DFT results

crystal, space group, case, functional, remark, isotropic hyperfine constant a(²⁹Si) [MHz], anisotropic HF interaction constant b for ²⁹Si (defined by A∥ = a + 2b) [MHz]
diamond cubic Si, Fd-3m, "interstitial Be, charge +1, spin 1/2, about D3d symmetry, nucleus: Si with 1 Be at 2.30 Å and 4 Si at 2.35 to 2.43 Å, 2.3 Å from the atom with the most spin, mean of 6 alike", r2SCAN on HSE06 geometries, the isotropic part lacks core polarization, 9.06, -1.21
4H-silicon carbide, -, "Ti–O complex (Ti_{Si}–O_{C}), 4H polytype, charge +1, spin 1/2, on the hexagonal site of C and the quasi-cubic site of Si, about Cs symmetry, nucleus: Si with 3 C at 1.83 to 1.86 Å and 1 O at 1.92 Å, 3.04 Å from the atom with the most spin", DD-PBE0 on HSE06 geometries, the isotropic part lacks core polarization, -9.28, 0.20